Calculated properties

Compound & Space group & Case & Theory & Remark & Result \\
\hline
V$_{4}$Rh$_{4}$Co & I4/mmm & (001) facet, thickness t = 3.6 Å & HSE06 & - & vacuum work function 4.46 eV \\
TiGeO4 & C2/m & (110) surface, 10.5 Å film & PBEsol & - & surface energy σ 0.66 J m-2 \\
Y3Cu2Ga9 & C2/m & Sn substituting for Ga (6-fold site), 1 in 18 & optPBE-vdW & doubtful: it includes the strain energy of another functional's geometry & energy of substitution 0.42 eV \\
Sc3ZnGa3Ge2 & P-62m & - & r²SCAN+D3(BJ) & - & calculated band gap E$_{g}$ 0.00 eV \\
CoPd$_{2}$Ni$_{4}$ & R3m & Ag dopant on a Pd site (next to 3 Co, 3 Ni and 6 Pd), 12.5% Ag doping & PBEsol & - & lattice parameter along the a axis 2.580 Å; unit-cell parameter c 43.22 Å; mean distance between the dopant and its 12 nearest neighbours 2.616 Å; change in average atomic volume 0.565 % \\
Sc$_{5}$PtNi$_{4}$ & P4/mmm & - & MACE-MPA-0 (machine-learned potential) & - & single-crystal elastic constant C44 42.42 GPa; polycrystalline Poisson's ratio ν (Hill average) 0.325; polycrystalline longitudinal elastic wave velocity v$_{l}$ 5.092 km s⁻¹; polycrystalline transverse sound velocity 2.590 km s⁻¹; Debye temperature derived from elastic moduli 340.3 K \\
MgS$_{2}$C$_{2}$O$_{6}$F$_{6}$ & R$\bar{3}$ & - & rVV10 & - & min. optical phonon freq. at Γ (imag. as negative) 50.51 cm-1 \\
Fe2Al3 & I4/mmm & neutral Fe vacancy, 25-atom cell & PBEsol+DMFT & - & largest persistent d-electron local moment in the paramagnet 0.531 μB; maximum instantaneous local moment of a d shell 1.718 μB \\
Cu2CdSnTe4 & I-42m & Fe substituting for Cu, 12.5% Fe & PBEsol+DMFT & - & largest persistent d-electron local moment in the paramagnet 2.845 μB; maximum instantaneous local moment of a d shell 2.913 μB \\
Y$_{2}$Sc$_{2}$CSb$_{2}$ & I4/mmm & Ge dopant on a Sb site, substituted fraction x = 1/10 & PBEsol & - & energy of substitution 0.33 eV \\
In$_{3}$Ga$_{3}$As$_{4}$Sb$_{2}$ & Pm & neutral Ga-on-Sb antisite defect (next to 1 Ga and 3 In), 24 atoms/cell & r2SCAN & - & calculated HOMO-LUMO energy gap ΔE$_{HL}$ 0.000 eV \\
KRbMnF$_{5}$ & Pmmm & - & HSE06 & - & incompressibility 23 GPa \\
LuCuAl & P$\bar{6}$2m & - & HSE06 & - & calculated band gap E$_{g}$ 0.00 eV \\
Ta$_{2}$W & P$\bar{3}$m1 & (11$\bar{2}$0) facet, thickness t = 9.1 Å & r2SCAN & - & vacuum work function 4.77 eV \\
GaAl$_{5}$P$_{4}$As$_{2}$ & P3m1 & neutral Ga-on-P antisite defect (site 1 of 4), 36 atoms/cell & r2SCAN & - & average outward movement of the atoms coordinating the defect site 0.104 Å; greatest distance moved by any host atom 0.109 Å \\
ScBi$_{3}$O$_{6}$ & P2$_{1}$/c & (010) facet, thickness t = 6.2 Å & HSE12s & - & ionisation energy 6.23 eV \\